compound; space group; case; functional; remark; result
HfZr2SiO8; C222; -; DFT (PBEsol); doubtful; hole effective mass (harmonic mean over directions) 3.273 m_e
ordered Sn0.5Ge0.5S2; P3m1, #156; -; PBE+D3(BJ); -; hole effective mass (harmonic mean over directions) 0.936 m_e
h-BN; P63/mmc; +1.5% shear strain between [11-20] and [1-100]; optB88-vdW; doubtful; hole effective mass (harmonic mean over directions) 0.987 m_e
RbAgSe; F-43m, #216; -; SCAN; -; hole effective mass (harmonic mean over directions) 0.400 m_e
Cu2InAlO4; P-3m1; -; PBE+U+D3(BJ); doubtful; hole effective mass (harmonic mean over directions) 2.110 m_e
mercurous chloride; I4/mmm, #139; +2% (100) biaxial strain, out-of-plane dimension fixed; DFT (r2SCAN); doubtful; hole effective mass (harmonic mean over directions) 1.701 m_e
LaPbAlHfO6; F-43m; -; DFT (PBE); -; hole effective mass (harmonic mean over directions) 0.911 m_e
SnO; Cmc21; at 4 GPa; DFT (LDA); doubtful; hole effective mass (harmonic mean over directions) 0.822 m_e
ordered Si0.5Ge0.5O2; P2_1/c, #14; +2.25% equibiaxial strain in (001); mBJ; -; hole effective mass (harmonic mean over directions) 1.605 m_e
Pb3HfTi2O9; Cmmm; -; DFT (PBEsol); doubtful; hole effective mass (harmonic mean over directions) 0.451 m_e
cristobalite-type BPO4; I-4; +1% uniaxial strain along [100], other dimensions held; PBE+D3(BJ); doubtful; hole effective mass (harmonic mean over directions) 3.917 m_e
ordered Mg0.5Zn0.5O; P3m1, #156; -1.5% uniaxial deformation along [11-20]; DFT (PBE); -; "hole effective mass (harmonic mean over directions) 0.885 m_e; strain energy per atom 1.133 meV/atom; uniaxial stress σ (positive in tension) -1.886 GPa"
HfZr2O6; C2, #5; -; revPBE; doubtful; hole effective mass (harmonic mean over directions) 2.165 m_e
ordered ScGa0.5Al0.5O3; P-6m2, #187; -2.25% uniaxial deformation along [1-100]; DFT (r2SCAN); -; "hole effective mass (harmonic mean over directions) 1.229 m_e; strain energy per atom 3.952 meV/atom; uniaxial stress σ (positive in tension) -5.228 GPa"
platinum disulfide; -; two-dimensional crystal; DFT (r2SCAN); doubtful; hole effective mass (harmonic mean over directions) 0.786 m_e
lead zirconate; Amm2, #38; +1% equibiaxial strain in (001); DFT (LDA); -; "hole effective mass (harmonic mean over directions) 0.553 m_e; strain energy per atom 2.405 meV/atom; ⟨σ_∥⟩ (tension positive) 2.708 GPa"
scheelite-type AgTcO4; I41/a; +1% uniaxial strain along [001]; DFT (r2SCAN); doubtful; hole effective mass (harmonic mean over directions) 2.073 m_e
Na3BN2; P21/c; +1.6% biaxial strain in the (100) plane; DFT (PBEsol); -; "hole effective mass (harmonic mean over directions) 3.700 m_e; strain energy per atom 1.621 meV/atom; ⟨σ_∥⟩ (tension positive) 1.227 GPa"
ordered Sn0.25Ge0.75O2; Cmmm, #65; -2.4% uniaxial deformation along [010]; DFT (PBEsol); -; "hole effective mass (harmonic mean over directions) 1.298 m_e; strain energy per atom 8.313 meV/atom; uniaxial stress σ (positive in tension) -10.92 GPa"
beta-bismuth monoiodide; C2/m, #12; -; DFT (LDA); -; hole effective mass (harmonic mean over directions) 0.709 m_e
ordered Ba0.5Ca0.5TiO3; P4/mmm, #123; under 8 GPa pressure; DFT (PBEsol); doubtful; hole effective mass (harmonic mean over directions) 1.105 m_e
HfSiC2; Pm, #6; -; DFT (LDA); doubtful: the gap is so narrow that the bands may be inverted; hole effective mass (harmonic mean over directions) 2.282 m_e
lanthanum niobate; P-4m2, #115; -; vdW-DF2; -; hole effective mass (harmonic mean over directions) 7.888 m_e
Li3CuC2O6; C2/m, #12; under 12 GPa pressure; DFT (PBE); doubtful; hole effective mass (harmonic mean over directions) 1.986 m_e
TiSiC2; P6_3mc, #186; -; DFT (r2SCAN); doubtful; hole effective mass (harmonic mean over directions) 1.578 m_e
strontium zirconate; Imma, #74; -; DFT (PBEsol); -; hole effective mass (harmonic mean over directions) 1.191 m_e
PbGe3Se4; Pm, #6; -1.5% equibiaxial strain in (001); rev-vdW-DF2; -; "hole effective mass (harmonic mean over directions) 0.367 m_e; strain energy per atom 3.200 meV/atom; ⟨σ_∥⟩ (tension positive) -1.310 GPa"
YSc2InN4; Pmm2, #25; +2% (001) biaxial strain, out-of-plane dimension fixed; DFT (PBEsol); -; "hole effective mass (harmonic mean over directions) 0.363 m_e; strain energy per atom 13.27 meV/atom; ⟨σ_∥⟩ (tension positive) 8.501 GPa"
Sr2BiNbO6; Pmm2, #25; -; DFT (r2SCAN); doubtful; hole effective mass (harmonic mean over directions) 1.123 m_e
SnSi5C6; Cm, #8; +2.4% (001) biaxial strain, out-of-plane dimension fixed; GFN1-xTB (tight binding); -; "hole effective mass (harmonic mean over directions) 0.887 m_e; strain energy per atom 18.32 meV/atom; ⟨σ_∥⟩ (tension positive) 10.07 GPa"
ordered Ba0.5Sr0.5HfO3; Pmm2, #25; +3% equibiaxial strain in (100); PBE+rVV10L; doubtful; hole effective mass (harmonic mean over directions) 1.686 m_e
ordered Hf0.5Zr0.5O2; P2_1, #4; -0.8% equibiaxial strain in (100); revPBE; doubtful; hole effective mass (harmonic mean over directions) 2.286 m_e